First-principles data

When an O atom (neighbours In at 2.06 Å (which has 5 O), In at 2.09 Å (4 O), In at 2.14 Å (6 O); 3.53 Å from the defect) at an O vacancy (charge +2; the missing O was bonded to 3 In; nearest metals In at 2.5 Å, In at 2.6 Å, In at 2.9 Å, Ga at 3.1 Å and In at 3.2 Å) in amorphous InGaO_x (In/Ga = 3/1) (broadening of 1 eV, energy axis shifted so the ZnO peak matches experiment) is calculated with r²SCAN with a full core hole (remark: such values missed their lab check; a learned potential made the glass; includes a lasting rearrangement of the glass), the photon energy at which the O K-edge absorption cross section first reaches 0.25 Mb is 531.05 eV, the centre of gravity of the oxygen K-edge X-ray absorption spectrum over 528–548 eV is 538.28 eV, the X-ray absorption peak energy Ep (O K edge, 1st of 5 peaks) is 532.7 eV, the energy of the 2nd of 5 maxima in the oxygen K-edge X-ray absorption spectrum is 536.1 eV, the E_peak (O K-edge absorption, peak 3 of 5) is 540.9 eV and the 4th peak energy in O K-XANES (of 5 peaks) is 544.4 eV.